r2SCAN + T-matrix and Boltzmann transport gives P on N's site in wurtzite GaN (P63mc) (neutral, averaged over directions) (remark: this method missed its lab check) a number density of defects degrading the 300 K lattice thermal conductivity by 10% of 1.8e+19 cm^-3 and a number density of defects degrading the 300 K lattice thermal conductivity by 50% of 3.1e+20 cm^-3.
PBEsol (partly with r2SCAN force constants) + T-matrix and Boltzmann transport gives Ta on C's site in 3C-SiC (F-43m) (charge +3, Ta relaxed off the site, like an interstitial beside a vacancy, no free-carrier scattering) (remark: the same calculation in r2SCAN missed its lab check on dopants that give free carriers; the defect's scattering is probably a little low; may not be converged in the phonon mesh) a number density of defects degrading the 300 K lattice thermal conductivity by 10% of 7.9e+17 cm^-3 and a number density of defects degrading the 300 K lattice thermal conductivity by 50% of 1.5e+19 cm^-3.
PBEsol (partly with r2SCAN force constants) + T-matrix and Boltzmann transport gives Al in an interstitial position in zinc-blende InP (F-43m) (q = +3, no scattering by free electrons or holes) (remark: the same calculation in r2SCAN missed its lab check on dopants that give free carriers; the defect's scattering is probably a little low) a number density of defects degrading the 300 K lattice thermal conductivity by 10% of 2.5e+18 cm^-3 and a number density of defects degrading the 300 K lattice thermal conductivity by 50% of 4.4e+19 cm^-3.
PBEsol (partly with r2SCAN force constants) + T-matrix and Boltzmann transport gives Fe in an interstitial position in rock-salt MgO (net charge: +2, unpaired electrons: 4, free-carrier scattering omitted) (remark: the same calculation in r2SCAN missed its lab check on dopants that give free carriers; the defect's scattering is probably a little low; leaves out scattering by the defect's spin or reorientation) a number density of defects degrading the 300 K lattice thermal conductivity by 10% of 1.2e+19 cm^-3 and a number density of defects degrading the 300 K lattice thermal conductivity by 50% of 1.4e+20 cm^-3.
r2SCAN + T-matrix and Boltzmann transport predicts that Ca on Ga's site in zinc-blende GaAs (F-43m) (charge -1, no free-carrier scattering) (remark: this method missed its lab check on dopants that give free carriers; the defect's scattering is probably a little low) has a number density of defects degrading the 300 K lattice thermal conductivity by 10% of 3.4e+18 cm^-3 and a number density of defects degrading the 300 K lattice thermal conductivity by 50% of 8.7e+19 cm^-3.
r2SCAN + T-matrix and Boltzmann transport predicts that a H-on-O substitution in wurtzite ZnO (defects of charge +1, no scattering by free electrons or holes, mean over crystal directions) (remark: this method missed its lab check on dopants that give free carriers; the defect's scattering is probably a little low; rough, as an atom is too loosely held to be harmonic) has a number density of defects degrading the 300 K lattice thermal conductivity by 10% of 8.7e+18 cm^-3 and a number density of defects degrading the 300 K lattice thermal conductivity by 50% of 1.3e+20 cm^-3.
PBEsol (partly with r2SCAN force constants) + T-matrix and Boltzmann transport gives a Sn-on-Al substitution in wurtzite AlN (defects of charge -1, no scattering by free electrons or holes, mean over crystal directions) (remark: the same calculation in r2SCAN missed its lab check on dopants that give free carriers; the defect's scattering is probably a little low) a number density of defects degrading the 300 K lattice thermal conductivity by 10% of 1.6e+18 cm^-3 and a number density of defects degrading the 300 K lattice thermal conductivity by 50% of 2.9e+19 cm^-3.
HSE06 (partly with r2SCAN force constants) + T-matrix and Boltzmann transport predicts that Mg on Ge's site in zinc-blende GeSi (F-43m) (ordered model, charge -2, no free-carrier scattering) (remark: the same calculation in r2SCAN missed its lab check on dopants that give free carriers; the change in the bonds probably reaches beyond the atoms calculated; the real, disordered material conducts heat much less well) has a number density of defects degrading the 300 K lattice thermal conductivity by 10% of 4.2e+18 cm^-3 and a number density of defects degrading the 300 K lattice thermal conductivity by 50% of 6e+19 cm^-3.
PBEsol (partly with r2SCAN force constants) + T-matrix and Boltzmann transport predicts that an O-on-Sb substitution in AlSb (F-43m) (off-centre O configuration with q = -1, phonon–electron scattering omitted) (remark: the same calculation in r2SCAN missed its lab check on dopants that give free carriers; the defect's scattering is probably a little low) has a number density of defects degrading the 300 K lattice thermal conductivity by 10% of 2e+18 cm^-3 and a number density of defects degrading the 300 K lattice thermal conductivity by 50% of 2.7e+19 cm^-3.
r2SCAN + T-matrix and Boltzmann transport gives a Ge-on-Al substitution in α-Al2O3 (charge state -3, off-center Ge, phonon-carrier scattering neglected, directionally averaged) (remark: this method missed its lab check on dopants that give free carriers; the defect's scattering is probably a little low; may not be converged in the phonon mesh) a number density of defects degrading the 300 K lattice thermal conductivity by 10% of 9.5e+18 cm^-3 and a number density of defects degrading the 300 K lattice thermal conductivity by 50% of 1.5e+20 cm^-3.
PBEsol (partly with r2SCAN force constants) + T-matrix and Boltzmann transport predicts that a Fe-on-In substitution in GaInZnO4 (R3m) (charge-neutral defect with 5 unpaired electrons, ordered configuration, averaged over crystal directions) (remark: the same calculation in r2SCAN missed its lab check; leaves out scattering by the defect's spin or reorientation; the real, disordered material conducts heat much less well) has a number density of defects degrading the 300 K lattice thermal conductivity by 10% of 2.3e+20 cm^-3.
PBEsol (partly with r2SCAN force constants) + T-matrix and Boltzmann transport predicts that Li in an interstitial position in c-Si (q = +1, no scattering by free electrons or holes) (remark: the same calculation in r2SCAN missed its lab check on dopants that give free carriers) has a number density of defects degrading the 300 K lattice thermal conductivity by 10% of 6.1e+19 cm^-3.
r2SCAN + T-matrix and Boltzmann transport predicts that Sr on In's site in bixbyite In2O3 (Ia-3) (S6-symmetric In site, charge -1, no free-carrier scattering) (remark: this method missed its lab check on dopants that give free carriers; the defect's scattering is probably a little low) has a number density of defects degrading the 300 K lattice thermal conductivity by 10% of 1.1e+20 cm^-3.
PBEsol (partly with r2SCAN force constants) + T-matrix and Boltzmann transport predicts that Al on Ga's site in zinc-blende GaP (F-43m) (neutral) (remark: the same calculation in r2SCAN missed its lab check) has a number density of defects degrading the 300 K lattice thermal conductivity by 10% of 2.6e+19 cm^-3 and a number density of defects degrading the 300 K lattice thermal conductivity by 50% of 3.6e+20 cm^-3.
r2SCAN + T-matrix and Boltzmann transport predicts that an O-on-P substitution in zinc-blende AlP (F-43m) (off-centre O configuration with q = +1, phonon–electron scattering omitted) (remark: this method missed its lab check on dopants that give free carriers; the defect's scattering is probably a little low) has a number density of defects degrading the 300 K lattice thermal conductivity by 10% of 7e+18 cm^-3 and a number density of defects degrading the 300 K lattice thermal conductivity by 50% of 9e+19 cm^-3.
r2SCAN + T-matrix and Boltzmann transport predicts that a substitutional vanadium impurity in diamond (C) (net charge: -1, unpaired electrons: 2, free-carrier scattering omitted) (remark: this method missed its lab check on dopants that give free carriers; leaves out scattering by the defect's spin or reorientation) has a number density of defects degrading the 300 K lattice thermal conductivity by 10% of 1.4e+18 cm^-3 and a number density of defects degrading the 300 K lattice thermal conductivity by 50% of 2e+19 cm^-3.
r2SCAN + T-matrix and Boltzmann transport predicts that a substitutional Ca impurity in diamond-cubic Ge (q = -2, Ca displaced from the lattice site on relaxation, similar to a vacancy–interstitial complex, without phonon–carrier scattering) (remark: this method missed its lab check on dopants that give free carriers) has a number density of defects degrading the 300 K lattice thermal conductivity by 10% of 3.6e+18 cm^-3 and a number density of defects degrading the 300 K lattice thermal conductivity by 50% of 5.8e+19 cm^-3.
PBEsol (partly with r2SCAN force constants) + T-matrix and Boltzmann transport predicts that a C-on-Zr substitution in baddeleyite (ZrO2) (neutral, off-site C, vacancy–interstitial-like, directionally averaged) (remark: the same calculation in r2SCAN missed its lab check; the host's anharmonic force constants fit less well than usual) has a number density of defects degrading the 300 K lattice thermal conductivity by 10% of 3e+19 cm^-3 and a number density of defects degrading the 300 K lattice thermal conductivity by 50% of 4.4e+20 cm^-3.
PBEsol (partly with r2SCAN force constants) + T-matrix and Boltzmann transport gives interstitial H in rutile SnO2 (P42/mnm) (charge +1, no free-carrier scattering, averaged over directions) (remark: the same calculation in r2SCAN missed its lab check on dopants that give free carriers; the defect's scattering is probably a little low) a number density of defects degrading the 300 K lattice thermal conductivity by 10% of 8e+19 cm^-3.
HSE06 (partly with r2SCAN force constants) + T-matrix and Boltzmann transport predicts that Si in an interstitial position in cubic BAs (q = +2, no scattering by free electrons or holes) (remark: the same calculation in r2SCAN missed its lab check on dopants that give free carriers; from a small supercell, whose images affect the defect strongly) has a number density of defects degrading the 300 K lattice thermal conductivity by 10% of 2.6e+17 cm^-3 and a number density of defects degrading the 300 K lattice thermal conductivity by 50% of 2.8e+18 cm^-3.
HSE06 (partly with r2SCAN force constants) + T-matrix and Boltzmann transport predicts that an O-on-As substitution in zinc-blende AlAs (F-43m) (off-centre O configuration with q = +1, phonon–electron scattering omitted) (remark: the same calculation in r2SCAN missed its lab check on dopants that give free carriers; the defect's scattering is probably a little low) has a number density of defects degrading the 300 K lattice thermal conductivity by 10% of 2.8e+18 cm^-3 and a number density of defects degrading the 300 K lattice thermal conductivity by 50% of 3.5e+19 cm^-3.
PBEsol (partly with r2SCAN force constants) + T-matrix and Boltzmann transport gives a P-on-In substitution in zinc-blende InAs (F-43m) (q = +2, no scattering by free electrons or holes) (remark: the same calculation in r2SCAN missed its lab check on dopants that give free carriers; the defect's scattering is probably a little low; the host's gap nearly or wholly closes in this functional) a number density of defects degrading the 300 K lattice thermal conductivity by 10% of 1.5e+19 cm^-3 and a number density of defects degrading the 300 K lattice thermal conductivity by 50% of 3.3e+20 cm^-3.
r2SCAN + T-matrix and Boltzmann transport predicts that Li in an interstitial position in β-Si3N4 (P63/m) (defects of charge +1, no scattering by free electrons or holes, mean over crystal directions) (remark: this method missed its lab check on dopants that give free carriers; the defect's scattering is probably a little low; this method makes the pure crystal's conductivity far too high; a defect's relative effect may be much too large; rough, as an atom is too loosely held to be harmonic) has a number density of defects degrading the 300 K lattice thermal conductivity by 10% of 5e+19 cm^-3.
r2SCAN + T-matrix and Boltzmann transport predicts that a S-on-O substitution in wurtzite BeO (P63mc) (neutral charge state, isotropic average) (remark: this method missed its lab check) has a number density of defects degrading the 300 K lattice thermal conductivity by 10% of 1.3e+19 cm^-3 and a number density of defects degrading the 300 K lattice thermal conductivity by 50% of 1.7e+20 cm^-3.